Calculated properties

Q: What does r2SCAN meta-GGA give for tetragonal Rb3BaHTe2 (space group I4mm)?
A: The mass per unit volume is 4.06 g/cm³, the energy relative to competing phases is 33 meV/atom and the energy of cohesion is 2.78 eV per atom.

Q: What does r²SCAN+rVV10 give for rhombohedral NaBa2NH2 (space group R-3m)?
A: The mean atomic volume is 20.3 A^3/atom.

Task: estimate the r²SCAN+rVV10 result for half-Heusler HfIrSb (remark: without LO-TO splitting).
Answer: highest Γ-point phonon frequency 179 cm⁻¹

Task: estimate the r2SCAN meta-GGA result for orthorhombic molybdenum cobalt phosphide (MoCoP) (space group Pnma).
Answer: enthalpy of formation -0.56 eV per atom

Q: What does r²SCAN+rVV10 give for rhombohedral yttrium magnesium indium telluride (YMg2InTe4) (space group R3m)?
A: The net magnetic moment μ is 0.00 μB per atom.

Q: What does DFT (PBEsol) give for Cs2TlIrCl6 (space group Fm-3m)?
A: The mean atomic volume is 29.5 A^3/atom.

Task: estimate the r2SCAN meta-GGA result for TaMoTc2 (space group Fm-3m).
Answer: r2SCAN square-wire resistivity ρ (w = 8 nm, T = 300 K) 37.9 μΩ-cm

Q: What does r2SCAN meta-GGA give for Mg4RhPd3 (space group Im-3m)?
A: The mass per unit volume is 7.04 g/cm³, the energy relative to competing phases is -5 meV/atom, the energy of cohesion is 3.76 eV per atom and the DOS at the Fermi level is 0.26 per eV per atom.

Q: What does r2SCAN meta-GGA give for hexagonal ZnHf(CN2)3 (space group P-6c2)?
A: The high-frequency dielectric constant is 4.21, the frequency of the lowest Γ-point optical mode is -48 cm⁻¹ and the highest zone-centre vibrational frequency including the LO shift is 2284 cm⁻¹.

Q: What does r²SCAN+D4 give for monoclinic Bi4Cd2O7I2 (space group P21)?
A: The net magnetic moment μ is 0.00 μB per atom.

Task: estimate the r2SCAN meta-GGA result for RhVO4 (space group Cc).
Answer: mean atomic volume 10.3 A^3/atom

Task: estimate the DFT (PBEsol) result for rhombohedral potassium palladium oxide (K2Pd3O4) (space group R-3m).
Answer: high-frequency dielectric constant 4.88, frequency of the lowest Γ-point optical mode 44 cm⁻¹, highest zone-centre vibrational frequency including the LO shift 569 cm⁻¹ and vibrational frequency of potassium moving in phase with its own copies 100 cm⁻¹

Task: estimate the r2SCAN meta-GGA result for CaRu2Al2B (space group P4/mmm).
Answer: electrical resistivity due to phonon scattering at 300 K in the direction of highest conductivity, calculated with r²SCAN 19.42 μΩ-cm, resistivity anisotropy ρ_max/ρ_min (r2SCAN) 1.02, r2SCAN electron-phonon resistivity at 77 K in the Ziman approximation 2.40 μΩ-cm, relative temperature coefficient of the electron-phonon resistivity, d(ln ρ)/dT, at 300 K 0.39 % per K, τ_Drude (300 K, r2SCAN) 15.0 fs and intraband plasma energy at the r2SCAN level 4.08 eV

Q: What does r2SCAN meta-GGA give for tetragonal lutetium beryllium fluoride (Lu6Be5F28) (space group I-4m2)?
A: The mass per unit volume is 4.85 g/cm³, the energy relative to competing phases is 63 meV/atom and the energy of cohesion is 5.77 eV per atom.

Q: What does r2SCAN meta-GGA give for MgTiO2 (space group R3m) (temperature: 300)?
A: The r2SCAN Boltzmann-transport lattice thermal conductivity κ_l along the best-conducting direction at 300 K is 52.20 W/mK, the lattice contribution to the thermal conductivity along the least conducting axis at 300 K, calculated by solving the BTE with the r²SCAN functional is 28.33 W/mK, the max/min LTC anisotropy at 300 K (DFT-r2SCAN + BTE) is 1.84, the κ_L (avg., isotopically pure, 300 K, r2SCAN-BTE) is 52.69 W/mK, the mean fractional phonon linewidth at T = 300 K from r²SCAN Boltzmann transport calculations is 0.4 % and the phonon mean free path at which the normalized cumulative κ_L reaches 0.5 (BTE with r2SCAN, T = 300 K) is 33.9 nm.

Task: estimate the r2SCAN meta-GGA result for trigonal bismuth telluride (BiTe2) (space group P-3m1).
Answer: charge-current spin polarization P_j (majority spin positive) 0.0 %, minimum plasma frequency over all directions 2.43 eV, intraband plasma frequency maximised over crystal directions 3.33 eV, ρλ figure of merit 27.2 10⁻¹⁶ Ω m², ρλ along the best axis 23.8 10⁻¹⁶ Ω m² and resistivity times electron mean free path along the axis where the product is largest 37.8 10⁻¹⁶ Ω m²